Task: estimate the PBEsol result for Sr$_3$TiFe$_2$O$_9$ in P4/mmm, #123.
Answer: calculated energy band gap 0.00 eV